Calculated properties

the gas-phase dissociative ionization e⁻ + HfCl2(NMe2) → HfCl2⁺ + NMe2 + 2 e⁻ was studied in PBE0-D3(BJ)//ωB97X-D3(BJ) (remark: not checked against measurements), where its thermodynamic energy threshold E_thr at 0 K equals 11.51 eV.

Within r2SCAN-D4//ωB97X-D3(BJ), gaseous MoCl3(PMe3)⁺ (triplet, cation of: trichloro(trimethylphosphine)molybdenum) (remark: the singlet is spin-contaminated, so the true gap is probably about twice this) is found to have an E(singlet) − E(triplet) of 0.34 eV.

the reaction MoO2* → MoO* + O* on Mo(110) was studied in optB88-vdW//rev-vdW-DF2 (remark: the same calculation in rev-vdW-DF2 missed its lab check; the saddle has no imaginary mode on a rigid slab; an earlier saddle may be higher), where its reaction barrier measured from the adsorbed reactant equals 0.15 eV.

The reaction C3H9Si* + H2O → C3H10Si + OH* at a full inhibitor layer of chlorotrimethylsilane (bound by SiMe3Cl → SiC3H9* + Cl*; 2.0 per nm²) on bare W(110) (1.48 nm² cell) was studied in r2SCAN+rVV10 (remark: this method missed its lab check on layers' densities and losses), where its overall reaction energy, separated reactants to separated products equals 0.21 eV.

Within rev-vdW-DF2, the reaction CH4* → CH3* + H* on Ru(0001) precovered with 13.8 CH per nm² (1.02 nm² cell) (remark: not checked against measurements) is found to have a ΔE_rxn (species adsorbed separately) of 1.58 eV.

Within transition-state theory on HSE06-D3(BJ)//r2SCAN+rVV10 with a ωB97M-V cluster correction, the reaction H(g) + Cl* → HCl(g) (abstraction by a radical) at a surface Ge atom on chlorine-passivated germanium (110) surface (A = 1.36 nm² per surface cell) (remark: r2SCAN+rVV10 missed its lab check on barriers; includes the strain of a crowded layer) is found to have a log10 of the reaction rate per free site in s⁻¹ from the gas at 1 Torr and 300 °C of 4.3, a log10 of the reaction rate per free site in s⁻¹ from the gas at 1 Torr and 400 °C of 4.6 and a log10 of the reaction rate per free site in s⁻¹ from the gas at 1 Torr and 500 °C of 4.8.

Within r²SCAN, asymmetric CSL boundary of fcc Cu with an N interstitial, Σ75, 52.2°, (3 -4 0)/(2 -11 10) (rank 82 among 90 sites, lowest MLIP energy first, solute density 1.04 nm⁻²) (remark: not checked against measurements) is found to have a segregation energy E_seg, referenced to the lowest-energy site in bulk Cu (negative means segregation is favorable) of -0.07 eV.

Within HSE06 band edges on the r2SCAN+rVV10 line-up, a shorted metal-ferroelectric-metal structure of Pca2_1 Hf0.5Zr0.5O2(111) with Ru(0001) as top and bottom electrodes (6 cation planes thick, ordered alloy, hcp Ru strained to fit the film, abrupt single-domain model, polarization counted from cubic fluorite, with Y in place of all the outermost cations and 1/2 O removed for each outermost cation at its top interface, polarized toward the top interface) (remark: this method missed its lab check) is found to have a conduction-band offset from the electrode Fermi level (P away from the interface) of 2.19 eV, a Φn (P pointing toward the interface) of 2.48 eV, a p-type Schottky barrier with polarisation pointing away from the interface of 3.49 eV and a depth of the valence-band maximum below the electrode Fermi level (P toward the interface) of 3.21 eV.

An O atom (bonded to 5 Zn; 2.52 Å from the defect) at interstitial H (charge -1; as H on metal; nearest metals Zn at 1.7 Å, Zn at 1.9 Å, Zn at 2.1 Å, Ga at 2.7 Å and Zn at 2.7 Å) in amorphous InGaZnO4 of low density (5.53 g/cm³) was studied in r²SCAN (remark: not checked against measurements; a learned potential made the glass; usually not the lowest form at this charge; without the cell's charged background, about 0.2 eV higher per unit of positive charge; with the core hole its sign may differ), where its initial-state O 1s core-level shift (CLS) from the mean O binding energy in the defect-free film equals 0.08 eV and its initial-state chemical shift of the O 1s XPS binding energy from the same atom's defect-free value equals -0.31 eV.

Within PBEsol (partly with r2SCAN force constants) + T-matrix and Boltzmann transport, interstitial Si in zinc-blende AlAs [F-43m] (charge +2, no free-carrier scattering, 1e20 defects/cm³) (remark: the same calculation in r2SCAN missed its lab check on dopants that give free carriers; the defect's scattering is probably a little low) is found to have an average phonon-defect scattering rate at 0.5 THz due to force-constant changes only of 0.035 ns⁻¹, an average phonon-defect scattering rate at 1 THz due to force-constant changes only of 0.80 ns⁻¹, an average phonon-defect scattering rate at 1.5 THz due to force-constant changes only of 12 ns⁻¹, an average phonon-defect scattering rate at 2 THz due to force-constant changes only of 130 ns⁻¹, an average phonon-defect scattering rate at 3 THz due to force-constant changes only of 78 ns⁻¹ and an average phonon-defect scattering rate at 4 THz due to force-constant changes only of 75 ns⁻¹.

Within rev-vdW-DF2//r2SCAN+rVV10, the reaction [C4H7O2]* + Mo(CO)6 → [C4H7O2]Mo(CO)5* + CO at a full inhibitor layer of butanoic acid (bound by nPrCOOH + OH* → C4H7O2* + H2O; 3.4 per nm²), less one molecule per cell, on amorphous SiO2 surface bearing 4.1 OH groups per nm² (A = 1.45 nm² per cell) (remark: not checked against measurements; one patch of a glass that a learned potential made; the slab has a lower form) is found to have an E(adsorbed products) − E(separated reactants) of 0.48 eV and an overall reaction energy, separated reactants to separated products of 0.50 eV.

HfO2 with the monoclinic P21/c structure and dual cation substitution by Al (3.12%) and Nb (3.12%) (zero stress, one Hf30AlNbO64 special quasirandom structure (SQS)) was studied in r2SCAN+rVV10, where its effective coordination number of Al equals 5.6, its mean bond length around Al equals 1.962 Å, its effective coordination number of Hf equals 6.7, its mean bond length around Hf equals 2.123 Å, its effective coordination number of Nb equals 6.4 and its mean bond length around Nb equals 2.036 Å.

gaseous Te(vinyl) (name: vinyltellurium) was studied in ωB97X-D3(BJ), where its Te–C interatomic distance (central atom to ligand) equals 2.069 Å.

An O atom (bonded to 3 Ga; 2.90 Å from the defect) at an O vacancy holding one H (charge +1; as H on metal; the missing O was bonded to 3 Ga; nearest metals Ga at 1.8 Å, Ga at 2.0 Å, Ga at 2.1 Å, Ga at 2.8 Å and Ga at 3.4 Å) in amorphous In-Ga-Zn oxide (In:Ga:Zn = 1:4:1) was studied in HSE06 on r2SCAN geometries (remark: such values missed their lab check; a learned potential made the glass), where its ¹⁷O QCC (C_Q) equals 6.35 MHz.

the dipolar dissociation (DD) channel e⁻ + IrO2I2 → I⁻ + [IrO2I]⁺ + e⁻ (gas phase) was studied in CCSD(T)//ωB97X-D3(BJ) (remark: not checked against measurements; some of this molecule's thresholds have a large triples correction), where its thermodynamic energy threshold E_thr at 0 K equals 7.03 eV.

The reaction Si-F + HF → Si-F + HF of one molecule with one Si-F bond in FSG (SiOF) with 7 at.% F (modeled as Si36F8O68) (attack at a single representative 1.58 Å bond, on a four-coordinate Si with F at 1.58 Å and O at 1.60, 1.61 and 1.61 Å, departing F bound to 1 Si) was studied in r2SCAN+rVV10 (remark: this method missed its lab check on reaction energies; the glass is a bond-switching model; an exchange, so it measures only a rearrangement of the glass), where its reaction energy (relative to the gas-phase molecule and pristine glass, by-product in the gas phase, negative if exothermic) equals 0.00 eV.

the gas-phase reaction Sc(OEt)3 → Sc(OEt)2 + OEt was studied in r2SCAN-D4//PBE0-D3(BJ) (remark: not checked against measurements), where its bond-breaking enthalpy at 298 K equals 448.5 kJ/mol.

Within optB88-vdW//r2SCAN+rVV10, the reaction [C2H3O2]* + Mo(C6H6)2 → [C2H3O2]Mo(C6H6)* + C6H6 at a full inhibitor layer of acetic acid (bound by AcOH → C2H3O2* + ½ H2; 5.6 per nm²) on pristine (100) surface of TiN (A = 1.78 nm² per cell) (remark: not checked against measurements; a structure isn't fully relaxed; from a constrained structure, not a true saddle) is found to have a saddle-point energy relative to the isolated reactants of 2.98 eV.

Within rev-vdW-DF2 + harmonic transition-state theory, O diffusion into the Al/Sc-terminated Al3Sc(111) surface (weakest-bound of 4 O adatoms per supercell (4.6 atoms/nm²), from its preferred subsurface site in the top 2.15 Å to its preferred site 2.15 to 4.3 Å below the surface, others still adsorbed) (remark: not checked against measurements; a lower route may have been missed) is found to have a base-10 logarithm of the rate constant in s⁻¹ at 200 °C of 1.3, a base-10 logarithm of the rate constant in s⁻¹ at 300 °C of 3.3 and a base-10 logarithm of the rate constant in s⁻¹ at 400 °C of 4.8.

Within PBEsol on HSE06 geometries, a Nb interstitial defect (Nb_i) in silicon (Si) (charge +2, spin 3/2, about Td symmetry, nucleus: Si with 4 Si at 2.34 to 2.44 Å and 1 Nb at 2.49 Å, 2.49 Å from the atom with the most spin, mean of 4 alike) (remark: sensitive to the k-mesh) is found to have a spin-up minus spin-down electron count in the atom's Voronoi cell of 0.065 electrons.

A Hf self-interstitial (Hf_i) in monoclinic hafnium oxide [P21/c, no. 14] (charge +1, spin 1/2, about C1 symmetry, nucleus: O with 4 Hf at 2.11 to 2.25 Å, 2.24 Å from the atom with the most spin) was studied in HSE, where its isotropic part of the ¹⁷O hyperfine tensor equals -4.83 MHz, its ¹⁷O axial hyperfine parameter b with A∥ = a + 2b equals -2.10 MHz, its oxygen-17 quadrupole coupling constant (QCC) equals 2.23 MHz, its quadrupole asymmetry parameter equals 0.77, its spin-up minus spin-down electron count in the atom's Voronoi cell equals 0.036 electrons and its local p-channel spin population (PAW-sphere projection) equals 0.005 electrons.

Within rev-vdW-DF2, Al(CH3)2ClF* → Al(CH3)2Cl* + F* on the Al-terminated Al3Ta(110) surface (remark: the barrier may be too low, as DFT didn't follow the whole path) is found to have a TS Al···F distance (bond cleavage) of 2.78 Å, a magnitude of the TS imaginary frequency with the slab atoms held fixed of 64 cm⁻¹, a net adsorbate charge at the transition state from Bader analysis of -1.18 e and a ΔZPE‡ (forward) of -0.02 eV.

BCl3 + NH3 → BCl2NH2 + HCl (gas-phase protonolysis) was studied in transition-state theory with Eckart tunneling on CCSD(T)//ωB97X-D3(BJ) (remark: the same calculation in ωB97M-V missed its lab check on rates), where its base-10 logarithm of the limiting high-pressure rate constant k∞ in cm³ molecule⁻¹ s⁻¹ at 100 °C equals -16.8, its base-10 logarithm of the limiting high-pressure rate constant k∞ in cm³ molecule⁻¹ s⁻¹ at 200 °C equals -16.0, its base-10 logarithm of the limiting high-pressure rate constant k∞ in cm³ molecule⁻¹ s⁻¹ at 300 °C equals -15.5 and its base-10 logarithm of the limiting high-pressure rate constant k∞ in cm³ molecule⁻¹ s⁻¹ at 400 °C equals -15.1.

Within DD-PBE0 on r2SCAN+rVV10 geometries, a rutile TiO2 supercell (8 formula units) containing 1 oxygen vacancy and 1 Ca substituting for Ti (stress-free Cm structure, most stable atomic arrangement found) (remark: not checked against measurements) is found to have a computed electronic band gap of 4.01 eV.